DFT results

1. α-quartz SiO2 (P3221), As on O's site, net spin 0 μB at charge +1 and 1 μB at charge 0: HSE06 hybrid DFT (remark: the spin is unsure; a lower state was found; such barriers missed their lab check, and real ones can be far lower) classical hole-capture energy barrier from the crossing of the configuration-coordinate curves, initial charge 0 0.92 eV, Marcus barrier for hole capture in charge state 0 0.52 eV
2. 4H-carborundum, N in an interstitial position (Nᵢ), net magnetization 1 μB (q = +2), 0 μB (q = +1): r2SCAN meta-GGA (remark: one charge would lose its carrier to a band; such barriers missed their lab check, and real ones can be far lower) classical hole-capture energy barrier from the crossing of the configuration-coordinate curves, initial charge +1 0.20 eV, Marcus barrier for hole capture in charge state +1 0.20 eV
3. elemental silicon-I, Ga–C complex (Ga_Si–Cᵢ), overall spin moment 1 μB when the defect charge is 0, 0 μB when it is -1, metastable arrangement when it is 0: HSE06 hybrid DFT (remark: such barriers missed their lab check, and real ones can be far lower) height of the crossing point above the initial-state minimum in the configuration coordinate diagram, electron capture at q = 0 0.33 eV, nonradiative electron capture barrier in the Marcus approximation, charge state 0 before capture 0.31 eV, Marcus barrier for hole capture in charge state -1 0.75 eV
4. monoclinic hafnium(IV) oxide, Pd-for-Hf substitution (Pd_Hf), net magnetization 0 μB (q = -2), 1 μB (q = -3): HISS (remark: the host also self-traps holes; such barriers missed their lab check, and real ones can be far lower) classical hole-capture energy barrier from the crossing of the configuration-coordinate curves, initial charge -3 2.43 eV, Marcus barrier for hole capture in charge state -3 2.07 eV